DFT results

## Hf6RhSn2 [P-62m, no. 189], Hf-site Sc (13-fold site), 1 in 18
N12 results
substitution energy: -0.1 eV

## Zr2Sn(100) surface [P4/nmm, no. 129], 6.1 Å film
r2SCAN results
mean nearest-neighbour (NN) spacing: 2.926 Å
film thickness (nucleus to nucleus): 4.381 Å
shortest interatomic distance: 2.824 Å

## YPd2ZnGa2(11-20) surface [P-3m1, no. 164], 6.4 Å film
PBEsol results
computed energy band gap: 0.0 eV

## Zr2Sn3S10 [P-3m1], neutral S-on-Sn antisite (site 2 of 2), 45-atom cell, from the pure elements
r2SCAN+D3(BJ) results
E_f: 3.4 eV